DFT results

rVV10 run on VMoO5 in P4/n, F substituting for O (1-fold site), 5% F finished: density of states within about 0.4 eV of the Fermi level = 0.223 states/eV per atom, spin polarisation near the Fermi level = 77.83 %, net spin moment of the cell = 4.998 μB, largest spin moment on one atom = 1.357 μB
AM05 run on PdPtSi₂ in Pmn2₁ (remark: doubtful: it includes the strain energy of another functional's geometry) finished: energy of mixing from PtSi and PdSi in the Pnma structure = -9.972 meV/atom
BLYP run on (110)-oriented In₂Pt₂Sr surface in C2/m, 12.1 Å film finished: density of states within about 0.2 eV of the Fermi level = 0.496 states/eV per atom
DFT-HSE06 run on FrNa₂S₄Sb in I4̄2m, neutral Na-site vacancy (VNa), 32-atom cell finished: calculated widest gap near the Fermi level = 3.242 eV, calculated gap between filled and empty levels = 0.000 eV, net spin moment of the cell = 1 μB, largest spin moment on one atom = 0.113 μB
GW (G0W0@r²SCAN) run on Sr2MnGe2OS6 in P-421m, Sb substituting for Ge, 1 in 8 (remark: not the ground state) finished: calculated gap between filled and empty levels = 1.645 eV
SevenNet-0 (machine-learned potential) run on Zr2TaC2N in P3m1, (11-20) surface, 8.1 Å film finished: surface energy = 2.42 J/m2
rev-vdW-DF2 run on (100)-oriented BiGePt₂ surface in Pbcm, 7.8 Å film finished: density of states within about 0.2 eV of the Fermi level = 0.560 states/eV per atom
DFT-HSE06 run on Al₅Co₂Ni₂Pt in P4mm, neutral Al-site vacancy (VAl) (next to 8 Co), 40-atom cell, from the pure elements (remark: doubtful: it includes the strain energy of another functional's geometry) finished: formation energy = 3.31 eV
r²SCAN-L run on Al₂IrV in Fm3̄m finished: density of states within about 0.2 eV of the Fermi level = 0.471 states/eV per atom, mean Fermi velocity = 4.686 10⁵ m/s, spin polarisation near the Fermi level = 53.10 %, largest spin moment on one atom = 2.242 μB
DFT-r2SCAN run on (110)-oriented Co₂MgNb surface in Fm3̄m, 4.2 Å film finished: work function = 4.17 eV
DFT-r2SCAN run on Co₃Cr₂Ni₃ in Fmmm (remark: doubtful: the cells may be in different spin or electronic states, so their differences needn't come from the stated change) finished: shear modulus (Hill average) = 95.90 GPa, Young's modulus (Hill average) = 240.4 GPa, largest spin moment on one atom = 2.007 μB, energy of mixing from CrNi3 and CrCo3 in the Pm-3m structure = 13.67 meV/atom
DFT (LDA) run on (100)-oriented Ga₅N₂P₃ surface in Imm2, 3.6 Å film (remark: doubtful: it includes the strain energy of another functional's geometry) finished: surface energy = 0.75 J/m2
MACE-MPA-0 (machine-learned potential) run on wurtzite-stannite copper cadmium germanium sulfide, As replacing S (AsS) (site 2 of 3), 1 in 16 finished: substitution energy = 1.11 eV
DFT-HSE06 run on (100)-oriented BaInP surface in Pnma, 11.4 Å film finished: work function = 3.42 eV
r²SCAN+SOC run on AlAu₃Pd in C2/m, neutral Pd antisite on the Au site (PdAu) (next to 4 Al, 8 Au and 1 Pd), 30-atom cell, from the pure elements (remark: doubtful: it includes the strain energy of another functional's geometry) finished: formation energy = -0.71 eV
DFT-PBEsol run on (010)-oriented AlPt₅ surface in Cmmm, 5.8 Å film finished: surface energy = 2.01 J/m2
MS-PBEl run on Fe₄PdPt₃ in P4/mmm, neutral H at an interstitial site (Hᵢ), 32-atom cell finished: density of states within about 0.4 eV of the Fermi level = 0.627 states/eV per atom, spin polarisation near the Fermi level = -48.30 %, net spin moment of the cell = 55.07 μB, largest spin moment on one atom = 3.153 μB
DFT-HSE06 run on BaMg6Al2 in P4/mmm, Sn substituting for Mg (12-fold site), 1 in 48 finished: substitution energy = -0.62 eV
HSE12 run on Ca₂MgO₆Ru in C2/m, neutral Mg antisite on the Ru site (MgRu), 40-atom cell finished: net spin moment of the cell = 2 μB, largest spin moment on one atom = 0.868 μB
DFT-PBEsol run on zeta′-Au₅Sn, Zr replacing Sn (ZrSn), 1 in 4 finished: substitution energy = -1.55 eV
DFT-PBEsol run on (112̄0)-oriented silver indium selenide surface in P3m1, 6.4 Å film finished: surface energy = 0.23 J/m2
GAM run on AlGa₃P₂Sb₂ in Pmm2 finished: shear modulus (Hill average) = 38.92 GPa, Young's modulus (Hill average) = 94.53 GPa, Poisson's ratio (Hill average) = 0.214, Vickers hardness (empirical estimate) = 5.876 GPa
PET-OMat-S (machine-learned potential) run on Gd₂Mg₃Ni₂ in Cmmm finished: formation energy = -0.26 eV/atom
HISS run on ZrTi2Sn2Se10 in C2/m finished: calculated band gap = 1.00 eV
PBEsol+D3(BJ) run on MgZn4SeS4 in Cm finished: mean electron effective mass = 0.17 m_e
DFT-PBEsol run on (100)-oriented FeIr₂Ni surface in I4̄m2, 3.6 Å film finished: surface energy = 2.81 J/m2
DFT-r2SCAN run on Se₅SiY₅ in C2/m finished: volume = 26.3 Å³/atom
DFT-HSE06 run on CaLa₃Se₄ in Cmmm finished: density of states within about 0.4 eV of the Fermi level = 0.407 states/eV per atom
DFT-PBEsol run on Co₉NbTa₂ in R3̄m finished: formation energy = -0.26 eV/atom
DFT-r2SCAN run on Al₄N₅Sc in Immm finished: volume = 8.9 Å³/atom
PET-OMAD-S (machine-learned potential) run on (001)-oriented AlO₄W surface in P2₁/c, 10.0 Å film finished: surface energy = 1.49 J/m2
DFT (LDA) run on Hf2TiSiC4 in P3m1, In substituting for Ti, 1 in 4 (remark: doubtful: the moment doesn't fit the electron count, so bands are partly filled on this k-mesh) finished: net spin moment of the cell = 0.781 μB, largest spin moment on one atom = 0.061 μB